DFT results

InScSe3Zn in P21/m, monoclinic by DFT-PBEsol => volume 24.4 Å³ per atom
SnTi3 in Pmmn, orthorhombic by BEEF-vdW => volume 18.0 Å³ per atom
Hg3Zn2S5 in Cm by PET-OMat-S (machine-learned potential) => volume 24.0 Å³ per atom
AuCu4Sc5 in P4/mmm, tetragonal by DFT-PBEsol => volume 17.0 Å³ per atom
La2O6ScTi in P21/c, monoclinic by DFT (r2SCAN) => volume 12.9 Å³ per atom
O8SnTiZr2 in C222, orthorhombic by DFT (r2SCAN) => volume 13.5 Å³ per atom
PtSiSm in I41md, tetragonal by SevenNet-0 (machine-learned potential) => volume 21.0 Å³ per atom
Co2Rh3Ru3 in Pmm2, orthorhombic by MACE-MPA-0 (machine-learned potential) => volume 13.3 Å³ per atom